Simulation summary

crystal  case  functional  Bader charge of Sn (average) [e]  Bader charge of Hf (average) [e]  Bader charge of O (average) [e]
O-deficient Sn-doped monoclinic HfO2 (P21/c), 6.25% of cations replaced by Sn and 1.56% of O sites vacant without charge compensation  cell and ions relaxed to zero stress, single Hf30Sn2O63 SQS cell  r²SCAN+rVV10  2.04  2.72  -1.36